Computed values

At the harmonic transition-state theory on RPBE//rev-vdW-DF2 level, the loss of one H atom from adsorbed CH3CH(CH3)OH to the Rh(111) surface, leaving CH3CH(CH3)O* and H*, at a fluorine precoverage of 9.9 atoms per nm² (periodic surface cell of 1.01 square nanometres) (remark: may be too fast, as any rise to the separated fragments isn't counted) shows a log10 of the forward rate constant in s⁻¹ at 200 °C of -1.8, a log10 of the forward rate constant in s⁻¹ at 300 °C of 1.0 and a log10 of the forward rate constant in s⁻¹ at 400 °C of 3.0.
According to harmonic transition-state theory on rev-vdW-DF2, the reaction cyclo[CH2CH2CH2CH2CH2CH2CH2CH2]* → cyclo[CH2CH2CH2CH2CH2CH2CH2CH]* + H* on Al/Cu-terminated θ-CuAl2(101) (remark: this method missed its lab check on barriers) has a log10 of the forward rate constant in s⁻¹ at 200 °C of -2.4, a log10 of the forward rate constant in s⁻¹ at 300 °C of 0.2, a log10 of the forward rate constant in s⁻¹ at 400 °C of 2.0, a log10 of the reverse rate constant in s⁻¹ at 300 °C, per site at unit coverages of 1.5 and a log10 of the probability of reaction per surface impingement from the gas at 300 °C of -12.1.